Simulation summary

* orthorhombic aluminum hydride(010) (Pnnm), 7.3 Å film: DFT-r2SCAN (remark: doubtful: the cells may differ in a second way, such as a distortion that only some of them made, so their differences needn't come from the stated change) E_vac − E_CBM 4.12 eV
* rhombohedral AsGaInP(11-20) (R3m), 8.3 Å film: DFT (LDA) E_vac − E_CBM 4.10 eV
* rhombohedral GaInSe2 (R3m), two-dimensional crystal, 2 layers: PBE+D3(BJ) (remark: doubtful) E_vac − E_CBM 4.73 eV
* monoclinic GeS2Sn(010) (Cm), 5.9 Å film: DFT-PBEsol E_vac − E_CBM 3.95 eV
* trigonal BaCa2Sb2(11-20) (P-3m1), 7.6 Å film: DFT-PBEsol E_vac − E_CBM 2.39 eV
* yttrium oxide, slab model of the (100) surface, about 11 Å thick, with Se for the outermost O: DFT-r2SCAN E_vac − E_CBM 3.20 eV
* trigonal HfSe6TiZr (P312), two-dimensional crystal, 1 layer: PBE+D3(BJ) E_vac − E_CBM 5.23 eV
* MoSTe, sheet: DFT-HSE06 (remark: doubtful) E_vac − E_CBM 4.76 eV
* zinc-blende copper(I) chloride(110) (F-43m), 13.4 Å film: DFT-PBE (remark: doubtful: the cells may differ in a second way, such as a distortion that only some of them made, so their differences needn't come from the stated change) E_vac − E_CBM 4.01 eV
* rock-salt lanthanum antimonide(110) (Fm-3m), 9.1 Å film: DFT-r2SCAN E_vac − E_CBM 3.51 eV
* ScGaN2 (P3m1), (11-20) surface, 10.2 Å film: DFT-PBE E_vac − E_CBM 2.49 eV
* ZrSe2, sheet: DFT-PBE E_vac − E_CBM 5.12 eV